First-principles data

compound & symmetry & case & method & remark & E$_{f}$ [eV atom⁻¹] \\
\hline
Ga4AlAs4Sb & Cm & - & DFT-r2SCAN & doubtful: it includes the strain energy of another functional's geometry & -0.42 \\
ordered Ge$_{0.25}$Si$_{0.75}$ & R3m, rhombohedral & - & PW91 & doubtful: it includes the strain energy of another functional's geometry & 0.02 \\
BaSrOI$_{2}$ & Ima2, orthorhombic & - & PBE+D3 & doubtful: it includes the strain energy of another functional's geometry & -2.36 \\
ordered Sb$_{2}$S$_{1.5}$Te$_{1.5}$ & Cm, monoclinic & two-dimensional crystal, 1L & r²SCAN+D3(BJ)-ATM & doubtful: it includes the strain energy of another functional's geometry & -0.14 \\